First-principles data

With r2SCAN+rVV10//rev-vdW-DF2, we obtain for the conversion of adsorbed PtF6 and adsorbed zinc into adsorbed PtF5 and adsorbed ZnF on Pt(111) (remark: the same calculation in rev-vdW-DF2 missed its lab check; a lower minimum lies just before the saddle; no saddle was found on the path; the top lies below the separated reactants or products) a forward barrier on the proposed reaction coordinate, measured from the reactants adsorbed apart from each other of -0.28 eV.